{"compound": "Pd₂Tl₃", "space_group": "P3̄m1", "method": "HSE06", "remark": "without LO-TO splitting", "highest phonon wavenumber at q = 0 (without LO–TO splitting) [cm-1]": 139}
{"compound": "L10 FePt", "space_group": "P4/mmm", "method": "r2SCAN", "remark": "without LO-TO splitting", "highest phonon wavenumber at q = 0 (without LO–TO splitting) [cm-1]": 239}
{"compound": "Ti₂AlN", "space_group": "P6₃/mmc", "system": "+1% biaxial (0001) strain at constant perpendicular cell length", "method": "r2SCAN", "remark": "without LO-TO splitting", "highest phonon wavenumber at q = 0 (without LO–TO splitting) [cm-1]": 584}
{"compound": "CdZnSeTe", "space_group": "P3m1", "system": "-3% biaxial strain in the (0001) plane", "method": "PET-MAD-S 1.6 (machine-learned potential)", "remark": "without LO-TO splitting", "highest phonon wavenumber at q = 0 (without LO–TO splitting) [cm-1]": 226}
{"compound": "AgCuSn₂", "space_group": "P4/mmm", "method": "PBEsol", "remark": "without LO-TO splitting", "highest phonon wavenumber at q = 0 (without LO–TO splitting) [cm-1]": 122}
{"compound": "Cu3Au-type MnNi₃", "system": "-1% uniaxial strain parallel to [110]", "method": "r2SCAN", "remark": "without LO-TO splitting", "highest phonon wavenumber at q = 0 (without LO–TO splitting) [cm-1]": 304}
{"compound": "Sr₃AsFBr₂", "space_group": "P4/mmm", "method": "r2SCAN", "remark": "without LO-TO splitting", "highest phonon wavenumber at q = 0 (without LO–TO splitting) [cm-1]": 195}
{"compound": "Sn₇Si₃C₄", "space_group": "R3m", "method": "PET-MAD-S 1.6 (machine-learned potential)", "remark": "without LO-TO splitting", "highest phonon wavenumber at q = 0 (without LO–TO splitting) [cm-1]": 1065}